{"formula": "CaCs2H2F2", "sg": "I4/mmm, no. 139", "xc": "r2SCAN meta-GGA", "calculated bandgap energy [eV]": 3.95}
{"formula": "CuAgF6", "sg": "R-3, no. 148", "xc": "HSE06 hybrid DFT", "calculated bandgap energy [eV]": 2.55}